ordered Si0.5Ge0.5S2 (space group Pccm, No. 49) (1 + 1 superlattice) was studied in r2SCAN+D3(BJ), where its average bond length from Ge to its 4 closest atoms equals 2.215 Å. Within r²SCAN, SiGeO4 (space group Pmma) (2 + 2 superlattice) is found to have an average bond length from Ge to its 4 closest atoms of 1.710 Å. Within GGA-PBEsol, La2MnCoSiGe (space group Pmm2, No. 25) (1 + 1 superlattice) is found to have an average bond length from Ge to its 4 closest atoms of 2.399 Å. Si6GeCSn4 (space group Pm, No. 6) (1 + 1 superlattice) was studied in GGA-PBEsol, where its average bond length from Ge to its 4 closest atoms equals 2.424 Å and its average bond length from C to its 4 closest atoms equals 2.090 Å.